Simulation summary

[rev-vdW-DF2] chlorine trifluoride (space group Cmc21, #36): magnetic moment = 0.00 μ_B/atom
[r2SCAN] Ga2TaO5 (space group P1, #1): magnetic moment = 0.00 μ_B/atom